Computed values

Crystal  Case  Functional  Remark  Result
amorphous SiO₂ with 4.1×10¹⁴ OH/cm²  MoF6 adsorbed on a full inhibitor layer of butylphosphonic acid (bound by BuPO3H2 + OH* → PC4H10O3* + H2O; 3.4 per nm²), slab cell with a surface area of 1.45 nm²  transition-state theory on HSE06-D3(BJ)//r2SCAN+rVV10  not checked against measurements; one patch of a glass that a learned potential made; the slab has a lower form; with estimated vibrations  Arrhenius E_des for intact molecular desorption at 400 °C 0.44 eV; log10(k_des/s⁻¹) for molecular desorption at 250 °C 11.9; log10(k_des/s⁻¹) for molecular desorption at 400 °C 12.9
bare Ru(0001)  dichlorobis(cyclopentadienyl)hafnium adsorbed on a full inhibitor layer of (dimethylamino)trimethylsilane (bound by SiMe3(NMe2) → SiC5H14N* + ½ H2; 1.9 per nm²), less one molecule per cell,, 1.57 nm² cell  transition-state theory on rev-vdW-DF2//r2SCAN+rVV10  not checked against measurements; with estimated vibrations  Arrhenius E_des for intact molecular desorption at 250 °C 1.50 eV; log10(k_des/s⁻¹) for molecular desorption at 150 °C 1.3; log10(k_des/s⁻¹) for molecular desorption at 250 °C 4.7; log10(k_des/s⁻¹) for molecular desorption at 350 °C 7.0
amorphous Si₃N₄ with 4.3 NH₂ and 4.3 NH per 100 Å² of surface  Mo(CO)6 adsorbed on a full inhibitor layer of CF3COOH (bound by CF3COOH + NH2* → C2O2F3* + NH3; 3.4 per nm²), slab cell with a surface area of 1.16 nm²  transition-state theory on optB88-vdW//r2SCAN+rVV10  not checked against measurements; one patch of a glass that a learned potential made; the slab has a lower form; with estimated vibrations  Arrhenius E_des for intact molecular desorption at 250 °C 0.67 eV; log10(k_des/s⁻¹) for molecular desorption at 150 °C 8.4; log10(k_des/s⁻¹) for molecular desorption at 250 °C 9.9; log10(k_des/s⁻¹) for molecular desorption at 350 °C 10.9
amorphous Ta2O5 with 4.7 OH per nm²  Hf(NO3)4 adsorbed, 1.27 nm² cell  transition-state theory on r2SCAN+rVV10  not checked against measurements; one patch of a glass that a learned potential made; the slab has a lower form  Arrhenius E_des for intact molecular desorption at 250 °C 2.37 eV; log10 of the desorption prefactor of the molecularly adsorbed species in s⁻¹ at 250 °C 20.4; log10(k_des/s⁻¹) for molecular desorption at 150 °C -7.8; log10(k_des/s⁻¹) for molecular desorption at 250 °C -2.4; log10(k_des/s⁻¹) for molecular desorption at 350 °C 1.3; log10(k_des/s⁻¹) for molecular desorption at 450 °C 3.9
amorphous HfO2 with 6.7 OH per nm²  dichlorobis(cyclopentadienyl)hafnium adsorbed, 1.19 nm² cell  transition-state theory on r2SCAN+rVV10  not checked against measurements; one patch of a glass that a learned potential made  Arrhenius E_des for intact molecular desorption at 250 °C 1.23 eV; log10 of the desorption prefactor of the molecularly adsorbed species in s⁻¹ at 250 °C 17.6; log10(k_des/s⁻¹) for molecular desorption at 150 °C 2.9; log10(k_des/s⁻¹) for molecular desorption at 250 °C 5.8; log10(k_des/s⁻¹) for molecular desorption at 350 °C 7.7; log10(k_des/s⁻¹) for molecular desorption at 450 °C 9.0
bare (111) face of copper  Hf(NO3)4 adsorbed on a full inhibitor layer of butanethiol (bound by BuSH → C4H9S* + ½ H2; 6.1 per nm²), less one molecule per cell,, slab cell with a surface area of 1.48 nm²  transition-state theory on r2SCAN+rVV10  not checked against measurements; the adsorbed precursor is ionized, so this holds only at about one per cell; with estimated vibrations  Arrhenius E_des for intact molecular desorption at 250 °C 0.86 eV; log10 of the desorption prefactor of the molecularly adsorbed species in s⁻¹ at 250 °C 17.7; log10(k_des/s⁻¹) for molecular desorption at 150 °C 7.4; log10(k_des/s⁻¹) for molecular desorption at 250 °C 9.3; log10(k_des/s⁻¹) for molecular desorption at 350 °C 10.7
amorphous Al₂O₃ with 7.2×10¹⁴ OH/cm²  HfCl4 adsorbed on a full inhibitor layer of (dimethylamino)trimethylsilane (bound by SiMe3(NMe2) + H* → SiC3H9* + C2H7N; 2.7 per nm²), less one molecule per cell,, slab cell with a surface area of 1.11 nm²  transition-state theory on HSE06-D3(BJ)//r2SCAN+rVV10  not checked against measurements; one patch of a glass that a learned potential made; the slab has a lower form; with estimated vibrations  Arrhenius E_des for intact molecular desorption at 250 °C 2.00 eV; log10(k_des/s⁻¹) for molecular desorption at 150 °C -5.4; log10(k_des/s⁻¹) for molecular desorption at 250 °C -0.9; log10(k_des/s⁻¹) for molecular desorption at 350 °C 2.2
bare W(110)  MoCl5 adsorbed on a full inhibitor layer of p-toluidine (bound by toluidine → C7H8N* + ½ H2; 2.0 per nm²), 1.48 nm² cell  transition-state theory on optB88-vdW//r2SCAN+rVV10  not checked against measurements; each molecule is taken to wait as the bound ion; the adsorbed precursor is ionized, so this holds only at about one per cell; with estimated vibrations  Arrhenius E_des for intact molecular desorption at 400 °C 2.64 eV; log10(k_des/s⁻¹) for molecular desorption at 250 °C -8.6; log10(k_des/s⁻¹) for molecular desorption at 400 °C -2.9; log10(k_des/s⁻¹) for molecular desorption at 550 °C 0.7
Co(0001) slab carrying a complete H adlayer in the fcc hollows  aniline adsorbed, slab cell with a surface area of 0.84 nm²  transition-state theory on rev-vdW-DF2//r2SCAN+rVV10  not checked against measurements  Arrhenius E_des for intact molecular desorption at 250 °C 0.52 eV; log10(k_des/s⁻¹) for molecular desorption at 150 °C 10.4; log10(k_des/s⁻¹) for molecular desorption at 250 °C 11.6; log10(k_des/s⁻¹) for molecular desorption at 350 °C 12.4; log10(k_des/s⁻¹) for molecular desorption at 450 °C 12.9
bare (110) face of molybdenum  MoO2Cl2 adsorbed on a full inhibitor layer of thiophene (bound by thiophene → C4H4S*; 2.6 per nm²), less one molecule per cell,, slab cell with a surface area of 1.54 nm²  transition-state theory on r2SCAN+rVV10  not checked against measurements; with estimated vibrations  Arrhenius E_des for intact molecular desorption at 400 °C 5.39 eV; log10 of the desorption prefactor of the molecularly adsorbed species in s⁻¹ at 400 °C 18.2; log10(k_des/s⁻¹) for molecular desorption at 250 °C -33.8; log10(k_des/s⁻¹) for molecular desorption at 400 °C -22.2; log10(k_des/s⁻¹) for molecular desorption at 550 °C -14.8
bare (111) face of platinum  (benzene)(1,3-cyclohexadiene)ruthenium adsorbed, slab cell with a surface area of 1.07 nm²  transition-state theory on optB88-vdW//r2SCAN+rVV10  not checked against measurements; a lower, reacted state exists; its electronic state is in doubt  Arrhenius E_des for intact molecular desorption at 250 °C 1.46 eV; log10(k_des/s⁻¹) for molecular desorption at 150 °C 1.3; log10(k_des/s⁻¹) for molecular desorption at 250 °C 4.7; log10(k_des/s⁻¹) for molecular desorption at 350 °C 6.9; log10(k_des/s⁻¹) for molecular desorption at 450 °C 8.5
model native oxide of Cu: Cu₂O(100), bridging OH coverage 5.6 per nm²  (1,3-cyclohexadiene)(p-cymene)ruthenium adsorbed, slab cell with a surface area of 1.43 nm²  transition-state theory on rev-vdW-DF2//r2SCAN+rVV10  not checked against measurements; crowded by its periodic images  Arrhenius E_des for intact molecular desorption at 250 °C 0.91 eV; log10(k_des/s⁻¹) for molecular desorption at 150 °C 7.4; log10(k_des/s⁻¹) for molecular desorption at 250 °C 9.5; log10(k_des/s⁻¹) for molecular desorption at 350 °C 10.9; log10(k_des/s⁻¹) for molecular desorption at 450 °C 11.9
AlN(0001), with NH2 on three in four of the top Al atoms and NH3 on the rest  dichlorobis(cyclopentadienyl)hafnium adsorbed, 1.00 nm² cell  transition-state theory on ωB97M-V//r2SCAN+rVV10  not checked against measurements; the polar slab has an unscreened field  Arrhenius E_des for intact molecular desorption at 250 °C 0.77 eV; log10(k_des/s⁻¹) for molecular desorption at 150 °C 8.4; log10(k_des/s⁻¹) for molecular desorption at 250 °C 10.1; log10(k_des/s⁻¹) for molecular desorption at 350 °C 11.3; log10(k_des/s⁻¹) for molecular desorption at 450 °C 12.1